Computed values

Q: What does MACE-MPA-0 (machine-learned potential) give for a (110) slab of Ti2Pd2AlSb [#122] (t_film = 6.4 Å)?
A: The surface energy γ is 1.22 J/m^2.

Q: What does MS-PBEl give for a (100) slab of YPd2Si2 [#139] (t_film = 12.3 Å) (remark: doubtful: it includes the strain energy of another functional's geometry)?
A: The surface energy γ is 1.63 J/m^2.

Task: estimate the HSE06 hybrid DFT result for the (10-10) surface of Ni2CuIn2 [P-3m1] (3.6 Å film) (remark: doubtful: it includes the strain energy of another functional's geometry).
Answer: surface energy γ 1.40 J/m^2

Task: estimate the HSE06 hybrid DFT result for a (100) slab of Ir2PdSi2 [#127] (t_film = 17.5 Å) (remark: doubtful: it includes the strain energy of another functional's geometry).
Answer: surface energy γ 2.31 J/m^2

Task: estimate the r2SCAN meta-GGA result for a (100) slab of TiPt2Zn2 [#12] (t_film = 9.2 Å).
Answer: surface energy γ 1.76 J/m^2

Task: estimate the PET-MAD-S 1.6 (machine-learned potential) result for a (100) slab of MgY4In3 [#139] (t_film = 10.5 Å).
Answer: surface energy γ 1.00 J/m^2

Task: estimate the r2SCAN meta-GGA result for a (100) slab of RbCaF3 (rubidium calcium trifluoride) [#127] (t_film = 12.5 Å).
Answer: surface energy γ 0.58 J/m^2

Task: estimate the DFT (PBEsol) result for a (11-20) slab of SrIrCuZn [#160] (t_film = 4.3 Å).
Answer: surface energy γ 1.15 J/m^2

Task: estimate the r2SCAN meta-GGA result for a (001) slab of CoNiSi [#62] (t_film = 10.5 Å).
Answer: surface energy γ 2.38 J/m^2

Q: What does DFT-LDA give for a (11-20) slab of MgCdZnSe3 [#156] (t_film = 6.2 Å) (remark: doubtful: it includes the strain energy of another functional's geometry)?
A: The surface energy γ is 0.50 J/m^2.

Task: estimate the HSE06 hybrid DFT result for a (110) slab of MgScNi [#123] (t_film = 9.0 Å) (remark: doubtful: it includes the strain energy of another functional's geometry).
Answer: surface energy γ 1.17 J/m^2

Task: estimate the r2SCAN meta-GGA result for a (010) slab of InAl2P3 [#9] (t_film = 17.8 Å).
Answer: surface energy γ 0.89 J/m^2

Task: estimate the r2SCAN+SOC result for a (100) slab of ZrNi2Al5 [#139] (t_film = 6.0 Å) (remark: doubtful: it includes the strain energy of another functional's geometry).
Answer: surface energy γ 1.89 J/m^2

Q: What does PET-MAD-S 1.6 (machine-learned potential) give for the (100) surface of Cs2ZnSnTe4 [I-42m] (18.0 Å film)?
A: The surface energy γ is 0.20 J/m^2.

Task: estimate the r2SCAN meta-GGA result for the (010) surface of CdZnSeTe [Cc] (4.3 Å film).
Answer: surface energy γ 0.27 J/m^2

Task: estimate the r2SCAN meta-GGA result for a (110) slab of Fe6PtPdNi2 [#99] (t_film = 3.7 Å).
Answer: surface energy γ 2.19 J/m^2